[r2SCAN+rVV10] Ba2MnB2O6 (space group No. 12), (010) face, 8.0 Å slab (remark: not the ground state): magnetization M = 0.45 Bohr magnetons per atom
[LDA] tetradymite Bi2Te2S, I at the Te position, 1 of 14 replaced (remark: doubtful: it includes the strain energy of another functional's geometry): substitutional energy = -0.18 eV
[r²SCAN] RbC2O2 (space group No. 2), As at the C position, 1 of 12 replaced: a = 4.205 Å, average nearest-neighbor distance at the doped site = 1.716 Å
[HSE] Ag2HgGeS4 (space group I-42m), O substituting for S, 1 in 16 (remark: doubtful: it includes the strain energy of another functional's geometry): substitutional energy = -0.54 eV
[MACE-MPA-0 (machine-learned potential)] L12 Ni3Sn (space group Pm-3m), Ge substituting for Sn, 1 in 8: substitutional energy = -0.20 eV
[SevenNet-0+D3(BJ) (machine-learned potential)] Li4HF3 (space group Pm-3m), Cl substituting for F, 1 in 12: substitutional energy = 2.67 eV
[rev-vdW-DF2] NbMoRuC (space group No. 187): electronic DOS in a window of about ±0.2 eV centered on the Fermi energy = 0.612 states/eV per atom
[r²SCAN] ordered Ni3Si0.5Ge0.5 (space group No. 225): V/N = 10.7 Å³ per atom
[HSE] Sc4C3 (space group I-43d), Ta substituting for Sc, 1 in 16 (remark: doubtful: it includes the strain energy of another functional's geometry): substitutional energy = 1.45 eV
[r2SCAN+rVV10] In2CrMnO6 (space group No. 1), neutral O vacancy (site 1 of 6), pure-element reservoirs, 30-atom supercell: defect formation energy = 4.62 eV
[r²SCAN] Hf5Ru4Co (space group No. 123), (110) face, 9.1 Å slab: calculated bandgap = 0.00 eV
[HSE] ordered Cd0.2Zn0.8S0.4Se0.6 (space group No. 44), (100) face, 5.9 Å slab: conduction band minimum below the vacuum level = 3.46 eV
[HSE] orthorhombic AgAlO2, (100) face, 8.0 Å slab: surface energy γ = 1.11 J m-2
[PBEsol+SOC] Pd5Ni (space group No. 123), (101) face, 5.3 Å slab: calculated bandgap = 0.00 eV
[r²SCAN] LiYbPb (space group No. 187), (11-20) face, 4.8 Å slab (remark: doubtful): electronic DOS in a window of about ±0.2 eV centered on the Fermi energy = 3.869 states/eV per atom
[r²SCAN] AgSnSiAs3 (space group No. 1): modulus of rigidity (Hill average) = 27.77 GPa, Hill-averaged Young's modulus = 72.68 GPa, highest Γ-point phonon frequency of the simulation cell = 405.4 cm-1, energy of mixing ΔE_mix (reference states: AgSn2As3 and AgSi2As3, both in space group Cc) = 0.523 meV per atom, Poisson's ratio (Hill) = 0.309, polycrystalline longitudinal sound velocity = 4.337 km/s